Computed values

We ran BLYP on the (110) facet of cubic titanium nickel antimonide (TiNiSb) in F4̄3m (12.5 Å thick) and found that its calculated E_gap is 0.00 eV.
When the (110) facet of monoclinic CuIn₃ intermetallic in P2₁/m (10.6 Å thick) is calculated with optPBE-vdW, the calculated E_gap is 0.00 eV.